First-principles data

## CuAu3Ag6 (C2)
PBEsol results
volume: 16.2 Å³ per atom

## AgCu9 (Cmmm)
HSE06 results
density of states within about 0.4 eV of the Fermi level: 0.203 states/eV per atom

## MgCdZn2O4 (Pmm2), neutral Zn vacancy, 32-atom cell
TM results
net spin moment of the cell: 1.988 μB
largest spin moment on one atom: 0.237 μB

## VSnS3Se (Ima2)
HISS results
largest spin moment on one atom: 1.737 μB